DFT results

Crystal; System; Theory; Remark; log₁₀ of the reaction probability per gas-surface collision at 300 °C, without blocking by the layer
splitting of surface-bound N2H4 into 2 surface-bound NH2 fragments on ruthenium(0001) with a pre-existing chlorine coverage of 5.9 atoms per nm²; surface cell area 1.02 nm²; harmonic transition-state theory on rev-vdW-DF2; "this method missed its lab check on clean surfaces' barriers; any barrier to entering the layer is left out"; 0.0